First-principles data

MACE-MPA-0 (machine-learned potential) run on VTaC2 (space group P-6m2, No. 187) finished: modulus of rigidity (Hill average) = 175.7 GPa, isotropic Young's modulus in the Voigt–Reuss–Hill (VRH) scheme = 449.8 GPa, elastic tensor component C11 = 581.4 GPa, elastic tensor component C12 = 192.1 GPa, elastic tensor component C13 = 254.9 GPa, elastic tensor component C33 = 498.1 GPa
PET-MAD-S 1.6 (machine-learned potential) run on Ga3AsSb2 (space group Imm2, No. 44), on the lattice of In3AsSb2 finished: modulus of rigidity (Hill average) = 25.99 GPa, isotropic Young's modulus in the Voigt–Reuss–Hill (VRH) scheme = 56.59 GPa, Poisson's ratio from the Hill-averaged bulk and shear moduli = 0.089, longitudinal sound velocity vl (polycrystalline) = 3.587 km s⁻¹, transverse sound velocity vt of the polycrystalline aggregate = 2.410 km s⁻¹, Debye characteristic temperature from elastic data = 245.2 K
PET-MAD-S 1.6+D3(BJ) (machine-learned potential) run on Al4PAs2Sb (space group Cm) finished: modulus of rigidity (Hill average) = 37.55 GPa, isotropic Young's modulus in the Voigt–Reuss–Hill (VRH) scheme = 94.85 GPa, Poisson's ratio from the Hill-averaged bulk and shear moduli = 0.263, empirical-model Hv = 5.670 GPa, longitudinal sound velocity vl (polycrystalline) = 5.671 km s⁻¹, transverse sound velocity vt of the polycrystalline aggregate = 3.217 km s⁻¹
rigid-ion Morse (force field) run on MgTiO3 (space group R3m, No. 160) (remark: doubtful: the cell is unstable against strain in DFT) finished: modulus of rigidity (Hill average) = 30.31 GPa, isotropic Young's modulus in the Voigt–Reuss–Hill (VRH) scheme = 84.82 GPa, Poisson's ratio from the Hill-averaged bulk and shear moduli = 0.399
MACE-MPA-0 (machine-learned potential) run on LuScSi2O7 (space group C2, No. 5) finished: modulus of rigidity (Hill average) = 69.95 GPa, isotropic Young's modulus in the Voigt–Reuss–Hill (VRH) scheme = 182.1 GPa
PET-OMAD-S (machine-learned potential) run on IrCu3Al8 (space group C222, No. 21) finished: modulus of rigidity (Hill average) = 27.53 GPa, isotropic Young's modulus in the Voigt–Reuss–Hill (VRH) scheme = 76.43 GPa, Poisson's ratio from the Hill-averaged bulk and shear moduli = 0.388, longitudinal sound velocity vl (polycrystalline) = 5.179 km s⁻¹, transverse sound velocity vt of the polycrystalline aggregate = 2.215 km s⁻¹, Debye characteristic temperature from elastic data = 303.8 K
MACE-MPA-0 (machine-learned potential) run on Cs2LiInI6 (space group P4/mmm, No. 123) (remark: doubtful: it relaxed to a cell whose proportions differ from the given one's by over 8%) finished: modulus of rigidity (Hill average) = 5.21 GPa, isotropic Young's modulus in the Voigt–Reuss–Hill (VRH) scheme = 13.46 GPa, elastic tensor component C11 = 29.90 GPa, elastic tensor component C12 = 7.88 GPa, elastic tensor component C13 = 6.29 GPa, elastic tensor component C33 = 9.98 GPa
MACE-MPA-0 (machine-learned potential) run on TiFe3B4 (space group Pm, No. 6) finished: modulus of rigidity (Hill average) = 139.3 GPa, isotropic Young's modulus in the Voigt–Reuss–Hill (VRH) scheme = 345.2 GPa, Poisson's ratio from the Hill-averaged bulk and shear moduli = 0.239, longitudinal sound velocity vl (polycrystalline) = 7.991 km s⁻¹, transverse sound velocity vt of the polycrystalline aggregate = 4.678 km s⁻¹, Debye characteristic temperature from elastic data = 758.6 K
PET-OMAD-S (machine-learned potential) run on rock-salt LaTe (space group Fm-3m) finished: modulus of rigidity (Hill average) = 14.88 GPa, isotropic Young's modulus in the Voigt–Reuss–Hill (VRH) scheme = 41.99 GPa, elastic tensor component C11 = 164.4 GPa, elastic tensor component C12 = 35.17 GPa, elastic tensor component C44 = 1.75 GPa, Poisson's ratio from the Hill-averaged bulk and shear moduli = 0.411
GFN1-xTB (tight binding) run on W7Re (space group C2/m, No. 12) finished: modulus of rigidity (Hill average) = 120.4 GPa, isotropic Young's modulus in the Voigt–Reuss–Hill (VRH) scheme = 312.6 GPa, Poisson's ratio from the Hill-averaged bulk and shear moduli = 0.298, longitudinal sound velocity vl (polycrystalline) = 4.827 km s⁻¹, transverse sound velocity vt of the polycrystalline aggregate = 2.588 km s⁻¹, Debye characteristic temperature from elastic data = 334.5 K
MACE-MPA-0 (machine-learned potential) run on Rb2TeCl6 (space group Fm-3m, No. 225) finished: modulus of rigidity (Hill average) = 3.93 GPa, isotropic Young's modulus in the Voigt–Reuss–Hill (VRH) scheme = 10.05 GPa, elastic tensor component C11 = 12.27 GPa, elastic tensor component C12 = 5.19 GPa, elastic tensor component C44 = 4.22 GPa, Poisson's ratio from the Hill-averaged bulk and shear moduli = 0.278
SevenNet-0 (machine-learned potential) run on La2GeSiO7 (space group Cm, No. 8) finished: modulus of rigidity (Hill average) = 34.67 GPa, isotropic Young's modulus in the Voigt–Reuss–Hill (VRH) scheme = 93.78 GPa, Poisson's ratio from the Hill-averaged bulk and shear moduli = 0.352, longitudinal sound velocity vl (polycrystalline) = 5.663 km s⁻¹, transverse sound velocity vt of the polycrystalline aggregate = 2.704 km s⁻¹, Debye characteristic temperature from elastic data = 362.2 K